Computed values

[transition-state theory on HSE06-D3(BJ)//r2SCAN+rVV10] amorphous Al2O3 with 7.2 OH per nm², reaction O-H* + Mo(NtBu)2(NMe2)2 → O-Mo(NtBu)2(NMe2)* + HNMe2 (Mo(NtBu)2(NMe2)2 = bis(tert-butylimido)bis(dimethylamido)molybdenum) at a full inhibitor layer of aniline (bound by aniline + OH* → C6H6N* + H2O; 4.5 per nm²), 1.11 nm² cell, gas at 10 Pa (remark: not checked against measurements; a surface atom is drawn up, over an unknown barrier; crowded by its periodic images; from a constrained structure, not a true saddle; one patch of a glass that a learned potential made; the slab has a lower form; with estimated vibrations): log10[k(250 °C)/s⁻¹] for the adsorbed precursor state reacting = -90.9
[transition-state theory on optB88-vdW//r2SCAN+rVV10] amorphous Si3N4 with 4.3 NH2 and 4.3 NH per nm², reaction N-H* + MoO2Cl2 → N-MoO2Cl* + HCl at a full inhibitor layer of CF3C2H4SH (bound by CF3C2H4SH + NH2* → C3H4SF3* + NH3; 3.4 per nm²), 1.16 nm² cell, gas at 10 Pa (remark: not checked against measurements; an unconfirmed saddle; its edge-sharing tetrahedra may be unusually reactive; one patch of a glass that a learned potential made; the slab has a lower form; with estimated vibrations): log10[k(400 °C)/s⁻¹] for the adsorbed precursor state reacting = 1.0
[transition-state theory on rev-vdW-DF2//r2SCAN+rVV10] clean (0001) facet of Ru, reaction BuPO3H2 → C4H10O3P* + H* (by C-H scission; BuPO3H2 = butylphosphonic acid), surface cell area 1.01 nm², p = 10 Pa (remark: this method missed its lab check on sticking probabilities; crowded by its periodic images; with estimated vibrations): log10[k(250 °C)/s⁻¹] for the adsorbed precursor state reacting = 7.3
[transition-state theory on optB88-vdW//r2SCAN+rVV10] methylated amorphous SiO2 (a model of SiOCH), with 2.8 Si-CH3 and 1.4 OH per nm², reaction PH2(tBu) → C4H10P* + H* (by P-H scission, with the H going to the surface's O, opening one of the surface's Si-O bonds; PH2(tBu) = (tert-butyl)phosphine), 1.45 nm² cell, gas at 10 Pa (remark: r2SCAN+rVV10 missed its lab check on sticking probabilities; one patch of a glass that a learned potential made; the slab may have a lower form; with estimated vibrations): log10[k(250 °C)/s⁻¹] for the adsorbed precursor state reacting = -17.7
[transition-state theory on optB88-vdW//r2SCAN+rVV10] clean (110) facet of W, reaction MoCl5 → MoCl4* + Cl* at a full inhibitor layer of thiophene (bound by thiophene → C4H4S*; 2.7 per nm²), less one molecule per cell,, surface cell area 1.48 nm², p = 10 Pa (remark: not checked against measurements; with estimated vibrations): log10[k(400 °C)/s⁻¹] for the adsorbed precursor state reacting = 12.2
[transition-state theory on optB88-vdW//r2SCAN+rVV10] clean (111) facet of Cu, reaction Hf(NMe2)4 → C8H23HfN4* + H* (by C-H scission; Hf(NMe2)4 = tetrakis(dimethylamido)hafnium) at a full inhibitor layer of butanethiol (bound by BuSH → C4H9S* + ½ H2; 6.1 per nm²), surface cell area 1.48 nm², p = 10 Pa (remark: not checked against measurements; a surface atom is drawn up, over an unknown barrier; from a constrained structure, not a true saddle; with estimated vibrations): log10[k(250 °C)/s⁻¹] for the adsorbed precursor state reacting = -25.4
[transition-state theory on optB88-vdW//r2SCAN+rVV10] pristine (100) surface of TiN, reaction [C2H3O2]* + Mo(cht)(CO)3 → [C2H3O2]Mo(cht)(CO)2* + CO (Mo(cht)(CO)3 = tricarbonyl(cycloheptatriene)molybdenum) at a full inhibitor layer of acetic acid (bound by AcOH → C2H3O2* + ½ H2; 5.6 per nm²), surface cell area 1.78 nm², p = 10 Pa (remark: not checked against measurements; from a constrained structure, not a true saddle; with estimated vibrations): log10[k(250 °C)/s⁻¹] for the adsorbed precursor state reacting = -32.2
[transition-state theory on rev-vdW-DF2//r2SCAN+rVV10] amorphous Ta2O5 with 4.7 OH per nm², reaction O-H* + MoO2Cl2 → O-MoO2Cl* + HCl at a full inhibitor layer of butanethiol (bound by BuSH + OH* → C4H9S* + H2O; 3.1 per nm²), 1.27 nm² cell, gas at 10 Pa (remark: not checked against measurements; one patch of a glass that a learned potential made; the slab has a lower form; with estimated vibrations): log10[k(400 °C)/s⁻¹] for the adsorbed precursor state reacting = 6.3
[transition-state theory on rev-vdW-DF2//r2SCAN+rVV10] hydroxylated monoclinic ZrO2(-111) with 4.5 bridging OH nm⁻², reaction [C6H6N]* + Ru(EtCp)2 → EtCp* + [C6H6N]Ru(EtCp)* (Ru(EtCp)2 = bis(ethylcyclopentadienyl)ruthenium) at a full inhibitor layer of aniline (bound by aniline + OH* → C6H6N* + H2O; 2.3 per nm²), surface cell area 1.33 nm², p = 10 Pa (remark: not checked against measurements; from a constrained structure, not a true saddle; with estimated vibrations): log10[k(250 °C)/s⁻¹] for the adsorbed precursor state reacting = -6.8
[transition-state theory on optB88-vdW//r2SCAN+rVV10] amorphous HfO2 with 6.7 OH/nm², reaction [C6H5N]H* + Hf(OtBu)4 → [C6H5N]Hf(OtBu)3* + tBuOH (Hf(OtBu)4 = tetrakis(tert-butoxo)hafnium) at a full inhibitor layer of aniline (bound by aniline + OH* → C6H6N* + H2O; 4.2 per nm²), surface cell area 1.19 nm², p = 10 Pa (remark: not checked against measurements; crowded by its periodic images; from a constrained structure, not a true saddle; one patch of a glass that a learned potential made; the products lie above the transition state; with estimated vibrations): log10[k(250 °C)/s⁻¹] for the adsorbed precursor state reacting = -19.3